Simulation summary

At the DFT-PBEsol level, Ba-site La (next to 4 Ag and 3 Cu) in Ba2AgCu intermetallic (Pmc2_1) (1 of 16 replaced) shows a substitution energy E_sub of 0.23 eV.

According to AM05, Rh substituting for Nb in NbO (Pm-3m) (1 in 12) (remark: doubtful: it includes the strain energy of another functional's geometry) has a substitution energy E_sub of 2.85 eV.

At the PET-MAD-S 1.6 (machine-learned potential) level, Te-site Cl in Cd3ZnSe3Te (R3m) (1 of 4 replaced) shows a substitution energy E_sub of -0.49 eV.

At the DFT-HSE06 level, Ca substituting for Ti in AlB2-type TiB2 (P6/mmm) (1 in 8) shows a substitution energy E_sub of 4.70 eV.

At the DFT-HSE06 level, Al-site Ag (next to 6 Al and 8 Ru) in Ru2Al3 intermetallic (I4/mmm) (1 of 15 replaced) (remark: doubtful: it includes the strain energy of another functional's geometry) shows a substitution energy E_sub of 3.53 eV.

At the DFT-r2SCAN level, Zn-site Ag in Sc2Cu2Zn intermetallic (P4/mbm) (1 of 6 replaced) shows a substitution energy E_sub of 0.08 eV.

According to r2SCAN+SOC, Sn-site In (4-fold site) in Ba2Ag4Sn3Bi intermetallic (P-4m2) (1 of 12 replaced) has a substitution energy E_sub of -0.07 eV.

At the DFT-PBEsol level, Cu-site Zn in Cu3SbS4 (P-43m) (1 of 12 replaced) shows a substitution energy E_sub of -0.62 eV.

At the optPBE-vdW level, P-site Te in Ag3PSe4 (Pmn2_1) (1 of 4 replaced) (remark: doubtful: it includes the strain energy of another functional's geometry) shows a substitution energy E_sub of 0.88 eV.

According to OFR2, Pt-site Ni in Pt3In2 intermetallic (P6_3/mmc) (1 of 24 replaced) (remark: doubtful: it includes the strain energy of another functional's geometry) has a substitution energy E_sub of 0.63 eV.

According to DFT-PBEsol, Ta-site Ge in cubic perovskite potassium tantalate (1 of 7 replaced) has a substitution energy E_sub of 6.64 eV.

According to optPBE-vdW, Zn-site Al in PbZn3S4 (lead zinc sulfide) (P-43m) (1 of 12 replaced) (remark: doubtful: it includes the strain energy of another functional's geometry) has a substitution energy E_sub of 0.17 eV.

At the MACE-MPA-0 (machine-learned potential) level, Zn substituting for Al (site 1 of 2) in TiCoAl (P63/mmc) (1 in 12) shows a substitution energy E_sub of 0.44 eV.

At the r2SCAN+SOC level, Sc substituting for Ti in TiW6 (R-3m) (1 in 4) (remark: doubtful: it includes the strain energy of another functional's geometry) shows a substitution energy E_sub of 1.19 eV.

At the r2SCAN+SOC level, Cu-site Sb in PtCu3 intermetallic (Pm-3m) (1 of 24 replaced) shows a substitution energy E_sub of -0.18 eV.

According to optB86b-vdW, Te-site I (site 2 of 2) in Zn5STe4 (Cm) (1 of 12 replaced) (remark: doubtful: it includes the strain energy of another functional's geometry) has a substitution energy E_sub of 0.75 eV.

At the DFT-r2SCAN level, Ti-site As in α2-trititanium aluminide (1 of 18 replaced) shows a substitution energy E_sub of -0.71 eV.

According to PET-MAD-S 1.6 (machine-learned potential), In-site Ga in Y4InS2 (yttrium indium sulfide) (P2_1/m) (1 of 4 replaced) has a substitution energy E_sub of -0.12 eV.

According to AM05, In-site Pb (6-fold site) in CsIn3 intermetallic (F222) (1 of 18 replaced) (remark: doubtful: it includes the strain energy of another functional's geometry) has a substitution energy E_sub of 0.32 eV.

At the PET-OMAD-S (machine-learned potential) level, Si-site Sb in SiGe (P4_122) (1 of 32 replaced) shows a substitution energy E_sub of 0.71 eV.

At the DFT-PBEsol level, Hf-site Lu in tetragonal strontium hafnate (I4/mcm) (1 of 6 replaced) shows a substitution energy E_sub of 3.06 eV.

At the DFT-HSE06 level, P-site Se (site 3 of 5) in In5GaP5Sb (Pmm2) (1 of 20 replaced) shows a substitution energy E_sub of 0.38 eV.

At the MACE-MPA-0 (machine-learned potential) level, Si substituting for Ga (14-fold site) in Ru3PtGa4 (R-3m) (1 in 16) shows a substitution energy E_sub of -0.40 eV.

According to DFT-HSE06, Bi substituting for Mg in Mg2AgInS4 (I-42m) (1 in 10) (remark: doubtful: it includes the strain energy of another functional's geometry) has a substitution energy E_sub of 4.87 eV.

At the PBEsol+D3(BJ) level, Te-site Br in CuZn2GaTe4 (copper zinc gallium telluride) (I-42m) (1 of 16 replaced) (remark: doubtful: it includes the strain energy of another functional's geometry) shows a substitution energy E_sub of 0.10 eV.

According to PET-MAD-S 1.6 (machine-learned potential), Si-site Sb in Co2AlSi2 (cobalt aluminum silicide) (P-3m1) (1 of 18 replaced) has a substitution energy E_sub of 1.84 eV.

At the DFT-HSE06 level, As-site P in Sr5As3H (P6_3/mcm) (1 of 12 replaced) (remark: doubtful: it includes the strain energy of another functional's geometry) shows a substitution energy E_sub of 0.28 eV.

According to r2SCAN+D3(BJ), Bi substituting for Zr (site 2 of 3) in Zr3S2Te4 (P3m1) (1 in 12) has a substitution energy E_sub of 3.65 eV.

At the PET-OMat-S (machine-learned potential) level, Al-site Zn (5-fold site) in Y3Ag3Al8 intermetallic (C2/m) (1 of 16 replaced) shows a substitution energy E_sub of 0.01 eV.

At the DFT-r2SCAN level, C-site Ge in Si2CN4 (Aea2) (1 of 4 replaced) shows a substitution energy E_sub of 2.99 eV.

According to DFT-r2SCAN, C substituting for N (next to 2 In and 4 Sc) in YSc2In3N6 (Pmmm) (1 in 12) has a substitution energy E_sub of 3.68 eV.

According to r2SCAN+rVV10, Ga-site In (site 3 of 4) in Ga4Al3P2As5 (R3m) (1 of 12 replaced) has a substitution energy E_sub of 0.39 eV.